Calculations on HfZr4N6 [Cmcm, no. 63] with HSE06 yield a theoretical E_g of 0.00 eV.

With r2SCAN, we obtain for DyCu2Ga2 [P4/nmm, no. 129] a bulk modulus of 107 GPa.

Calculations on YAl2 [Cmmm, no. 65] with r2SCAN, from the Fermi surface yield an average plasma frequency of 4.05 eV.

Calculations on AgHg2BS4 [Pmn2_1, no. 31] with HSE06 yield a theoretical smallest valence-to-conduction band separation at the same k-point of 1.64 eV and a theoretical energy gap including spin-orbit interaction of 1.63 eV.